{"compound": "Zr₄InGeN₂", "space_group": "P6̄m2", "method": "r²SCAN+SOC", "density of states within about 0.2 eV of the Fermi level [states/eV per atom]": 0.421}